| Compound | Space group | Case | Functional | Computed lowest direct band-gap energy E_dir [eV] |
|---|---|---|---|---|
| Y2NiZnO6 | R-3, no. 148 | (11-20) face, 5.4 Å film | HISS | 2.727 |
| SrSnF6 | Fm-3m, no. 225 | (001) face, 17.5 Å film | PBEsol+D3(BJ) | 4.677 |
| Cd2SSe | I-42d, no. 122 | (110) face, 8.4 Å film | r²SCAN | 1.935 |
| IrPTe | Pbca | (001) surface, 12.2 Å film | LDA | 0.791 |